DFT results

Calculations on IrPtRh$_{4}$Ni$_{2}$Al$_{8}$ [Imm2] with optB86b-vdW yield a N(E) within ~0.4 eV of E$_{F}$ of 0.457 states/eV per atom.

With HSE06, we obtain for HfAlNbN3 [P-3m1] (P-3m1 order with 0% unlike pairs) (remark: doubtful: it includes the strain energy of another functional's geometry) a ΔH$_{f}$ of -1.3 eV per atom.

Calculations on CrRhF$_{6}$ [P-31c] (at the lattice parameters of CuRhF$_{6}$) with r2SCAN yield a nearest-neighbor distance averaged over all atoms of 1.922 angstrom and a mean distance d$_{avg}$ of the 6 nearest atoms from the Cr site of 1.913 angstrom.

With BEEF-vdW, we obtain for V$_{3}$Cr$_{4}$ [R-3] (at 7.5 gigapascals) a N(E) within ~0.4 eV of E$_{F}$ of 0.885 states/eV per atom.